crystal  system  method  remark  ground-state Bader charge of Ga [e]  atoms-in-molecules (AIM) charge on Ga with the core vacancy present and its charge counted [e]  Bader electrons gained by the adsorbate upon core-hole creation (overestimates the charge transfer)
bare amorphous InGaZnO4 substrate  Ga atom (bonded to 3 Cl, and to 2 O of the surface) of intact adsorbed GaCl3, coverage 0.86 × 10¹⁴ cm⁻²  r2SCAN on r2SCAN+rVV10 geometries  one small patch, and a learned potential made the glass; partly dissociated, with a bond stretched by over 18%  1.75  2.05  0.31